harmonic transition-state theory on r2SCAN+rVV10//rev-vdW-DF2 predicts that the reaction C2H4* → 2 CH2* on Mo(110) (remark: the same calculation in rev-vdW-DF2 missed its lab check on barriers) has a log10 k_fwd (s⁻¹) at 200 °C of 4.2, a log10 k_fwd (s⁻¹) at 300 °C of 5.8, a log10 k_fwd (s⁻¹) at 400 °C of 6.9, a log10 of the backward rate constant in site⁻¹ s⁻¹ at 300 °C and unit coverages of 1.0 and a log10 of the reactive sticking coefficient at 300 °C of 0.0. harmonic transition-state theory on optB88-vdW//rev-vdW-DF2 predicts that the reaction Ru(CH2CHCH2)* → Ru(CH2CCH2)* + H* on Ru(0001) (remark: the same calculation in rev-vdW-DF2 missed its lab check on barriers) has a log10 k_fwd (s⁻¹) at 200 °C of 5.8, a log10 k_fwd (s⁻¹) at 300 °C of 6.9, a log10 k_fwd (s⁻¹) at 400 °C of 7.7 and a log10 of the backward rate constant in site⁻¹ s⁻¹ at 300 °C and unit coverages of 7.2.